DFT results

| crystal | space group | theory | remark | result |
|---|---|---|---|---|
| SnCd2Zn2Te5 | R3m | DD-PBE0 | - | calculated E_g 1.2 eV |
| LiSrCuF6 | P312 | mBEEF | - | m_e* 4.99 m₀ |
| PbRhF6 | R-3 | N12 | doubtful: it includes the strain energy of another functional's geometry | E_form -1.9 eV/atom |
| PtRhCuAl | P42/mmc | HSE | without LO-TO splitting | top zone-centre optical mode 371 cm⁻¹ |